According to PBEsol, Ni3 Pt1 W1 (Cm, no. 8) has an atomic volume of 12 A^3/atom.
According to r2SCAN+SOC, Au3 Bi2 Cs1 Na2 (R-3m, no. 166) has an atomic volume of 31 A^3/atom.